CrSiSe3 in R-3 was studied in r2SCAN+rVV10, where its root-mean-square displacement of Cr along one axis at 298 K equals 0.092 Å, its root-mean-square displacement of Si along one axis at 298 K equals 0.095 Å and its root-mean-square displacement of Se along one axis at 298 K equals 0.095 Å.
Within r2SCAN+rVV10, Ta2PdSe2S4 in C2/m (at 600 kelvin) is found to have a lattice thermal conductivity along the a axis of 1.2 W m-1 K-1, a phonon thermal conductivity along b of 14 W m-1 K-1 and a lattice thermal conductivity along the c axis of 5.2 W m-1 K-1.
Within r2SCAN+rVV10, magnesium indium selenide in R-3m is found to have a mean phonon frequency ⟨ω⟩ for Mg atoms of 214 cm^-1, a mean phonon frequency ⟨ω⟩ for In atoms of 125 cm^-1 and a mean phonon frequency ⟨ω⟩ for Se atoms of 141 cm^-1.
dolomite-type MgSn(BO3)2 was studied in r²SCAN, where its rate of change of the top mode's frequency with pressure equals 4.8 cm-1/GPa, its Grüneisen constant of the highest-frequency vibration equals 0.57, its γ_min for phonon modes with ω ≥ 50 cm-1 equals -0.09 and its K equals 148 GPa.
NbVO4 in P2_1/c was studied in r2SCAN+U and HSE06, where its strongest IR peak position equals 172 cm^-1, its IR intensity of the most intense mode equals 1363 km/mol, its total IR intensity equals 11152 km/mol and its wavenumber of the highest-lying longitudinal polar phonon equals 833 cm^-1.
Within PBEsol+U, Ca2Nb3O8 in C2/m is found to have a static dielectric constant ε_0 of 19.0.
CaAu2SnSe4 in I222 was studied in HSE, where its ion-clamped dielectric constant equals 6.75, its optical index n equals 2.60, its double refraction equals 0.399, its reflectance in the transparent region below the gap equals 0.197 and its clamped-ion polarisability equals 34.0 Å³ per formula unit.
Hg2CdTe3 in Cc was studied in r2SCAN with spin–orbit coupling (remark: The undoped crystal's own electrons and holes change the coefficient by 10 μV/K or more up to 10¹⁹ per cm³ at 300 K, up to 10¹⁹ at 600 K and up to 10²⁰ at 900 K, and the second set's often at heavier doping and lower temperature too. Those values, of which some even have their sign reversed, hang on the gap, and on giving electrons and holes the same relaxation time. r2SCAN can close a real gap. HSE06 gives these bands a gap of 0.18 eV), where its undoped Seebeck coefficient at room temperature equals -67 μV/K, its undoped Seebeck coefficient at 600 K equals -63 μV/K and its undoped Seebeck coefficient at 900 K equals -57 μV/K.
MoSBr in F-43m was studied in r²SCAN, where its strongest IR peak position equals 161 cm^-1, its IR intensity of the most intense mode equals 46.4 km/mol, its total IR intensity equals 83.9 km/mol and its wavenumber of the highest-lying longitudinal polar phonon equals 467 cm^-1.
Within r2SCAN and r2SCAN+rVV10, scandium thiophosphate in P-1 is found to have a wavenumber of the highest-lying longitudinal polar phonon of 628 cm^-1.
Within r²SCAN, MnP-type rhodium monoarsenide is found to have a mean linear expansion coefficient α at 1000 K of 12.0 10⁻⁶/K.
CaPdTeO6 in P-31c (at 600 kelvin) was studied in r²SCAN, where its 50% thermal conductivity accumulation frequency equals 93 cm^-1 and its 90% thermal conductivity accumulation frequency equals 185 cm^-1.